crystal, symmetry, system, theory, result
C, "Fd-3m, no. 227", "Ge(C)-Be(C) complex, charge -1, spin 1/2, about C3v symmetry, nucleus: C with 4 C at 1.54 to 1.56 Å, 4.22 Å from the atom with the most spin, mean of 3 alike", DD-PBE0 on HSE06 geometries, isotropic ¹³C hyperfine coupling constant 7.73 MHz; axial component b of the carbon-13 hyperfine tensor (A∥ = a + 2b) 0.60 MHz; local spin population from Voronoi analysis 0.005 electrons
3C-SiC, "F-43m, no. 216", "Zn(Si), 3C polytype, charge -1, spin 1/2, about C3v symmetry, nucleus: C with 4 Si at 1.88 to 1.90 Å, 2.93 Å from the atom with the most spin, mean of 3 alike", HSE06, isotropic ¹³C hyperfine coupling constant 13.5 MHz; axial component b of the carbon-13 hyperfine tensor (A∥ = a + 2b) 5.00 MHz; local spin population from Voronoi analysis 0.045 electrons; l = 0 projected spin population in the atom's PAW sphere 0.003 electrons; spin-up minus spin-down p occupation in the atom's PAW sphere 0.027 electrons